VPd4Au3 in Fmmm, -1% biaxial strain in the (001) plane by PBEsol (remark: doubtful) -> E_strained − E_unstrained 1.872 meV/atom